Simulation summary

orthorhombic Gd4Zn5Ge6 (space group Cmc2_1)
functional: r2SCAN
electrons per atom (filled shells, Gd 5d): 2.3
band centre from the Fermi level (filled shells, Gd 5d): -3.03 eV
electrons per atom (filled shells, Gd 4f): 7.1
band centre from the Fermi level (filled shells, Gd 4f): -5.68 eV
electrons per atom (filled shells, Zn 3d): 9.9
band centre from the Fermi level (filled shells, Zn 3d): -7.92 eV